{"formula": "C9H12O3", "sg": "P-1, No. 2", "xc": "r²SCAN+rVV10", "E(VB) − E(VB−1) [eV]": 0.11}
{"formula": "K2AgP", "sg": "Cmcm, No. 63", "xc": "r²SCAN+rVV10", "E(VB) − E(VB−1) [eV]": 0.24}
{"formula": "Rb2K3TcO6", "sg": "C2/m, No. 12", "xc": "DFT (r2SCAN)", "E(VB) − E(VB−1) [eV]": 0.00}
{"formula": "SrAu2(SO4)4", "sg": "C2/m", "xc": "DFT (r2SCAN)", "E(VB) − E(VB−1) [eV]": 0.09}
{"formula": "PdSiSe", "sg": "Pca2_1, No. 29", "xc": "DFT (r2SCAN)", "E(VB) − E(VB−1) [eV]": 0.00}
{"formula": "MgSc2HfO6", "sg": "R3", "xc": "DFT (r2SCAN)", "E(VB) − E(VB−1) [eV]": 0.00}
{"formula": "C10H16N2O8", "sg": "P-1, No. 2", "xc": "r²SCAN+rVV10", "E(VB) − E(VB−1) [eV]": 0.02}
{"formula": "SrGe(PO4)2", "sg": "C2/m, No. 12", "xc": "DFT (r2SCAN)", "E(VB) − E(VB−1) [eV]": 0.14}